First-principles data

We ran G₀W₀@HSE06 on rhombohedral CdCrF$_6$ [R$\bar{3}$] and found that its smallest direct QP gap between same-spin bands from one-shot GW on HSE06 is 5.00 eV, its energy separation between spin-up and spin-down conduction band minima from one-shot GW on HSE06 is 1.20 eV, its QP energy gap E$_g$ from HSE06-based G0W0 is 4.92 eV and its VBM spin splitting (G0W0, HSE06 starting point) is 1.45 eV.
When Ti3Mo [Immm] is calculated with r2SCAN, the crystal density is 5.98 g/cm3, the E$_{compound}$ − E$_{competing}$ phases is 12 meV atom⁻¹, the E$_{coh}$ per atom is 4.97 eV per atom and the N(E$_F$) is 1.21 per eV per atom.
When monoclinic KAg$_3$Se$_2$ [C2/m] is calculated with r2SCAN, the enthalpy of formation is -0.51 eV per atom.
We ran r2SCANh on orthorhombic Cs$_2$HfS$_3$ [Cmcm] and found that its enthalpy of formation is -1.80 eV per atom.